Computed values

ordered Zn₀.₇₅Mg₀.₂₅ (No. 194) was studied in HSE06 (remark: doubtful: the k-mesh, or the interpolation on it, may be too coarse), where its near-Fermi-level density of states (DOS, window half-width ≈ 0.2 eV) equals 0.237 states/eV per atom.
Within LDA (VWN), TiAu₄Ag (No. 12) (remark: doubtful: the cells may differ in a second way, such as a distortion that only some of them made, so their differences needn't come from the stated change) is found to have a near-Fermi-level density of states (DOS, window half-width ≈ 0.2 eV) of 0.601 states/eV per atom.
InAl₂NAs₂ (No. 44) (-2.25% biaxial strain in (100), no Poisson relaxation) was studied in SOGGA, where its elastic strain energy equals 14.03 meV/atom and its average of the two in-plane principal stresses (tension taken as positive) equals -5.292 GPa.
C₆N₆O₃ (No. 176) was studied in MACE-MPA-0+D3(BJ) (machine-learned potential), where its E_f equals 0.0 eV/atom.
Within LDA, Sr₂SnSiGe (No. 6) is found to have an average volume per atom of 26 Å³/atom.
Within HLE17, Sn₃S₂Se₄ (No. 164) is found to have a calculated band-gap energy of 0.9 eV.
YCrF6 (R-3) (-3% biaxial strain in the (0001) plane) was studied in HLE17, where its calculated band-gap energy equals 3.1 eV.
Within r²SCAN, Ca₂HfVN₄ (No. 10) is found to have a cell angle beta (conventional cell) of 108.2 deg.